First-principles data

compound & space group & functional & remark & energy relative to the F$\bar{4}$3m phase [meV/atom] \\
\hline
Al1 Cu1 Ga1 & I4mm, no. 107 & DFT (LDA) & doubtful: it includes the strain energy of another functional's geometry & 129.1 \\
Cu1 In1 Sn1 & P4$_2$/mmc, no. 131 & DFT (r2SCAN) & doubtful & 0.25 \\
Ge1 Hf1 Pt1 & Pnma, no. 62 & r2SCANh & doubtful: it includes the strain energy of another functional's geometry & 115.3 \\
HfAuAl & P63/mmc & DFT (LDA) & doubtful: it includes the strain energy of another functional's geometry & -18.52 \\